Formula & Symmetry & Functional & Remark & Result \\
\hline
MnFe$_2$Ni$_9$ & Cmmm, No. 65 & DFT-PBE & - & distance from Fe to its farthest first-shell neighbor 2.517 Å \\
ZrSi$_5$C$_2$Ge$_4$ & Pm, No. 6 & LAK & doubtful & mean density of states in a window of roughly ±0.4 eV centred on E$_F$ 0.107 states/eV per atom \\